Simulation summary

PW6B95-D3(BJ)//ωB97X-D3(BJ) gives the gas-phase protolysis Ni(EtCp)2 + HCOOH → Ni(EtCp)(HCOO) + EtCpH (EtCpH: 1-ethylcyclopentadiene) (remark: the same calculation in ωB97M-V missed its lab check on activation energies) a transition-state enthalpy relative to the separated reactants at 298 K for the triplet pathway of 66.7 kJ/mol.

LDA on r2SCAN+rVV10 geometries predicts that a freestanding Hf0.5Zr0.5O2 membrane with (001) faces and 6 cation layers, derived from the polar oIII polymorph (Pca2_1) (polar axis along c, alternating Hf/Zr layers, uptake of 1 HF per 26 Å² on each face, face polarity labels taken from the as-cut slab) (remark: not checked against measurements; the film left that phase as it relaxed, and what it became depends on the search) has a slab energy in excess of the bulk crystal and free HF at 0 K, divided by the total area of both surfaces of 0.099 J m-2 and a total energy referenced to the bulk monoclinic (P21/c) crystal and isolated HF molecules at T = 0 K of 71.0 meV per cation.